Simulation summary

an isolated Pd adatom at the A step of stepped Hf(0001) (square microfacet) was studied in transition-state theory on r2SCAN+rVV10 with PBEsol's prefactor (remark: this method missed its lab check on barriers; the slab's magnetism may be an artefact), where its rate per path of hopping on the terrace (25 °C) equals 1.5e+07 s⁻¹, its rate per path of hopping on the terrace (100 °C) equals 1.6e+08 s⁻¹, its rate per path of hopping on the terrace (250 °C) equals 2.6e+09 s⁻¹ and its rate per path of hopping on the terrace (400 °C) equals 1.2e+10 s⁻¹.

Within transition-state theory on RPBE with PBEsol's prefactor, a single Pd atom adsorbed at the B step edge (triangular microfacet) of Ru(0001) (remark: the same calculation in r2SCAN+rVV10 missed its lab check on barriers) is found to have a rate per path of hopping on the terrace (25 °C) of 2.3e+09 s⁻¹, a rate per path of hopping on the terrace (100 °C) of 9.1e+09 s⁻¹ and a rate per path of hopping on the terrace (250 °C) of 4.3e+10 s⁻¹.